A sheet of skippenite (Bi2Se2Te) (R-3m) (3 layers) was studied in PBE+D3(BJ), where its mean nearest-neighbour distance equals 2.944 angstrom, its thickness between the outermost atoms equals 26.62 angstrom and its mean spacing of neighbouring layers equals 9.668 angstrom. Within PBEsol, the monoclinic yttrium orthoniobate (0 1 0) surface (16.4 Å film) is found to have a calculated band gap of 3.30 eV. In experiments on bulk YNbO4 (C2/c), the band gap is 4.1 eV. Within PBEsol, the calcium dihydride (1 1 0) surface (Fm-3m) (11.4 Å film) is found to have a surface energy per unit area of 0.64 J/m2. the B2Ir2Zn (1 0 1) surface (I4/mmm) (8.7 Å film) was studied in vdW-DF (remark: doubtful: it includes the strain energy of another functional's geometry), where its surface energy per unit area equals 2.07 J/m2. A neutral O interstitial defect (O_i) in beta-tritin tetranitride (28-atom cell) was studied in PBE, where its largest host-atom relaxation distance equals 0.583 angstrom. the Al2As5BIn2 (0 1 0) surface (Cm) (6.0 Å film) was studied in HSE06@PBE, where its electron affinity equals 4.61 eV. Within r2SCAN, a Cs atom occupying a Ba lattice site (Cs_Ba) (site 2 of 3) in Ba3Si4 (P4_2/mnm) (1 in 12) is found to have an a-axis length of 8.595 angstrom, a lattice parameter c of 12.05 angstrom, a doped-site bond distance d_avg, averaged over the 8 nearest neighbours of 3.567 angstrom and a ΔV/V (per-atom volumes) of 1.581 %. A neutral H interstitial defect (H_i) in N2TaW (Pmm2) (32-atom cell) was studied in r2SCAN, where its largest host-atom relaxation distance equals 0.106 angstrom. Within PBE, the B2 iron rhodium (1 1 0) surface (Pm-3m) (10.6 Å film) is found to have a mean nearest-neighbour distance of 2.568 angstrom, a geometric slab thickness excluding atomic radii of 8.604 angstrom and a shortest interatomic distance of 2.509 angstrom. Within SevenNet-0 (machine-learned potential), Mg2CdZnO4 (R-3m) is found to have a mean atomic volume of 10.8 Å^3/atom. Within PBE, a neutral Te vacancy (next to 4 Cd) in Cd4MnTe5 (I-4) (30-atom cell, from the pure elements) (remark: doubtful: it includes the strain energy of another functional's geometry) is found to have an energy of formation of 2.13 eV. A sheet of W2S3Se (Cm) (1 layer) was studied in PBE+D3(BJ), where its directionally averaged hole effective mass (harmonic mean) equals 0.436 m₀. LiCaN (Pnma) was studied in r2SCAN, where its mean atomic volume equals 14.2 Å^3/atom. Within PBEsol, the Pt4Ru (0 0 1) surface (Immm) (6.9 Å film) is found to have a mean nearest-neighbour distance of 2.640 angstrom, a geometric slab thickness excluding atomic radii of 5.218 angstrom and a shortest interatomic distance of 2.609 angstrom. Within PBE, ilmenite-type lithium metaarsenate (R-3) is found to have a calculated band gap of 3.79 eV. Within LAK, the Cl2ILi3 (1 0 0) surface (I4/mmm) (11.6 Å film) (remark: doubtful: it includes the strain energy of another functional's geometry) is found to have a surface energy per unit area of 0.16 J/m2.